Computed values

[r2SCAN on HSE06 geometries] baddeleyite (ZrO2), Nb_Zr–H_i, charge +1, spin 1/2, about C1 symmetry, nucleus: Zr with 7 O at 2.05 to 2.28 Å, 3.43 Å from the atom with the most spin (remark: not checked against measurements): quadrupolar coupling constant of ⁹¹Zr = -24.5 MHz
[r2SCAN on HSE06 geometries] HfZrO4 (Pc), La on Zr's site next to Ti on Hf's site, polar orthorhombic phase, Hf and Zr in alternate (001) planes, charge -2, spin 1/2, about C1 symmetry, nucleus: Zr with 7 O at 2.05 to 2.26 Å, 3.47 Å from the atom with the most spin (remark: not checked against measurements): quadrupolar coupling constant of ⁹¹Zr = 30.3 MHz